Ta(110) in contact with YF₃(001) was studied in r²SCAN+rVV10, where its interfacial distance equals 2.16 angstrom. Within r²SCAN+rVV10, monolayer MoS2 on IrO2(110) is found to have a work of separation without relaxation of 0.685 J m⁻², an interlayer distance of 2.05 angstrom, a work function Φ of the contact of 6.01 eV and a vacuum-level shift ΔE_vac upon sheet adsorption of -0.708 eV.